DFT results

compound, symmetry, system, functional, remark, result, observed
Ti2FeIr2PdAl2, P-4m2, "In substituting for Ir (8-fold site), 1 in 8", r²SCAN, -, density of electronic states g(E) within roughly 0.4 eV on either side of the Fermi level 0.473 states/eV per atom; degree of spin polarisation around EF 15.15 %; total magnetization of the cell 4.044 μB; maximum site-projected spin moment 1.922 μB, -
SrPdAl3, -, "(100) film, about 13 Å thick, with Sn for the outermost Al", WC, -, density of electronic states g(E) within roughly 0.2 eV on either side of the Fermi level 0.503 states/eV per atom, -
AuRhMg2 (110), "P4/mmm, #123", 6.9 Å slab, WC, -, density of electronic states g(E) within roughly 0.2 eV on either side of the Fermi level 0.417 states/eV per atom, -
Cu4Ni2Pt, "R3m, #160", "Co substituting for Cu (CoCu) (next to 6 Cu, 3 Ni and 3 Pt), doped with 25% cobalt", vdW-DF2, -, density of electronic states g(E) within roughly 0.4 eV on either side of the Fermi level 0.878 states/eV per atom; degree of spin polarisation around EF -32.58 %; total magnetization of the cell 2.132 μB; maximum site-projected spin moment 1.656 μB, -
CdSe (cadmium selenide), "P42/mnm, #136", -, HSE, -, calculated band gap 1.68 eV, CdSe (P63mc): band gap 1.74 eV (300 K)
AlLa3O, "Pm-3m, #221", "neutral Al vacancy (VAl), 40-atom simulation cell", r²SCAN+SOC, -, density of electronic states g(E) within roughly 0.4 eV on either side of the Fermi level 0.703 states/eV per atom, -
W4Rh5Zn, P4/mmm, "(101) surface, 5.4 Å film", HSE, -, workfunction 4.21 eV, -
AlGaSe3, "C2/m, #12", -, rev-vdW-DF2, -, calculated band gap 1.03 eV, -
Cu2Ba2O3, -, "(100)-oriented film, film thickness ~13 Å, plane indexed on the ordered lattice, Pb replacing the outermost Ba atoms", HSE, -, electron affinity 3.14 eV, -
ordered Mg0.2Zn0.8S0.8Te0.2, "R3m, #160", -, PBEsol+D3(BJ), -, calculated maximum bandgap in the neighbourhood of the Fermi energy 0.280 eV; calculated energy of the lowest unoccupied state relative to the highest occupied state 0.280 eV, -
NaNiO2 (sodium nickelate), "Pmmn, #59", "(100) facet, 5.6 Å slab", GGA-PBEsol, -, density of electronic states g(E) within roughly 0.2 eV on either side of the Fermi level 0.725 states/eV per atom; degree of spin polarisation around EF -60.19 %; maximum site-projected spin moment 1.415 μB, -
Cu5Au6, "Immm, #71", -, HSEsol, -, density of electronic states g(E) within roughly 0.4 eV on either side of the Fermi level 0.233 states/eV per atom, -
Bi3SbO2S4, "Cm, #8", -, SevenNet-0 (machine-learned potential), -, max. Γ phonon freq. (computed cell) 553.8 1/cm; enthalpy of mixing ΔH_mix from the C2/m end members Bi2OS2 and Sb2OS2 22.94 meV atom⁻¹, -
Ba2SrCl6, Immm, -, optB86b-vdW, doubtful: it includes the strain energy of another functional's geometry, formation energy from the elements -2.79 eV per atom, -
Zn4O3S (100), "I-42m, #121", 11.9 Å slab, vdW-DF2, -, ionization potential 5.16 eV, -
monoclinic gadolinia, -, "Sc substituting for Gd (ScGd) (site 1 of 3), doped with 8.33% scandium", GGA-PBEsol, -, "unit-cell edge length a 13.90 Å; b-axis lattice constant 3.527 Å; c 8.645 Å; ⟨dNN⟩ (dopant site, 7-fold coordination) 2.382 Å; volume change per atom -1.758 %", -
Sr2Ti3O8, C2/m, -, r²SCAN-L, -, calculated maximum bandgap in the neighbourhood of the Fermi energy 2.940 eV; calculated energy of the lowest unoccupied state relative to the highest occupied state 2.940 eV, -
A15 V3Ge, "Pm-3n, #223", "La substituting for vanadium (La_V), 1-in-24 replacement", r²SCAN, -, "unit-cell edge length a 4.798 Å; ⟨dNN⟩ (dopant site, 14-fold coordination) 2.921 Å; volume change per atom 3.964 %", -
HfTi2C3, I4/mmm, -, r²SCAN, -, calculated band gap 0.00 eV, -
Al2GaAsSb2 (100), "I-4m2, #119", 8.5 Å slab, HISS, -, calculated min. direct gap 1.726 eV, -
BiSb2Te4, "R-3m, #166", "atomically thin sheet, 1L", DFT-LDA, "doubtful: differences from other cells or methods may come from unequal k-meshes, smearings or other settings", cleavage energy Ecl 0.41 J/m², -
Cu3Ag (001), "Imma, #74", 22.1 Å slab, HSE, -, workfunction 4.19 eV, -
ordered Zn0.75Cd0.25S0.25Te0.75, "R3m, #160", -, HSE, -, density 5.369 g/cm^3; average nearest-neighbor distance ⟨dNN⟩ 2.528 Å; unit-cell edge length a 8.566 Å; c 10.56 Å; mean separation ⟨d⟩ between cadmium and its 4 closest neighbors 2.737 Å; mean separation ⟨d⟩ between zinc and its 4 closest neighbors 2.599 Å, -
Zn6Au3PdNi2, "I4mm, #107", -, SevenNet-0 (machine-learned potential), -, VRH shear modulus G 13.12 GPa; Young's modulus (Voigt–Reuss–Hill average) 38.06 GPa; max. Γ phonon freq. (computed cell) 198.2 1/cm; enthalpy of mixing ΔH_mix from the P4/mmm end members NiAu2Zn3 and NiPd2Zn3 -5.733 meV atom⁻¹; νH 0.450; isotropic aggregate VP 3.545 km/s, -
CuAuSi (110), "F-43m, #216", 6.1 Å slab, SevenNet-0 (machine-learned potential), -, specific surface energy 0.63 J/m², -
CaTl2I4, C2/m, -, GGA-PBEsol, without LO-TO splitting, highest optical phonon frequency at Γ 179 1/cm, -
Sn3O4 (tritin tetroxide), "P21/c, #14", "Lu substituting for Sn (LuSn) (3-fold site), 1-in-12 replacement", rev-vdW-DF2, -, substitution energy E_sub -2.39 eV, -
SnPb2SeTe2, "P3m1, #156", -, GGA-PBEsol, -, average volume per atom 30.9 Å³/atom, -
GaP (gallium(III) phosphide), -, -, HSE, -, calculated maximum bandgap in the neighbourhood of the Fermi energy 2.269 eV; calculated energy of the lowest unoccupied state relative to the highest occupied state 2.269 eV, "band gap 2.24 eV (sphalerite, 298 K)"
VHfO4 (010), "P2/c, #13", 10.2 Å slab, r²SCAN+D3(BJ)-ATM, -, ionization potential 5.52 eV, -
ordered Ga0.75Al0.25P0.75As0.25, "Pm, #6", -, rMS-RPBEl, -, average volume per atom 21.4 Å³/atom, -
Rh6Mg2C, "Fm-3m, #225", "P substituting for C (PC), 1-in-4 replacement", r²SCAN, -, "unit-cell edge length a 7.932 Å; ⟨dNN⟩ (dopant site, 6-fold coordination) 2.178 Å; volume change per atom 2.757 %", -